First-principles data

Formula  Space group  Functional  ΔE_f [eV atom⁻¹]
Na₃Y₄AgSe₄S₄  Cm, no. 8  r2SCAN meta-GGA  -1.91
Si3Te4  R-3m  r2SCAN+rVV10  0.09
Sr8Mn7TaSe8O48  C2  r2SCAN+U  -1.88
Ti2TaV3C4  R-3m  r2SCAN meta-GGA  -0.76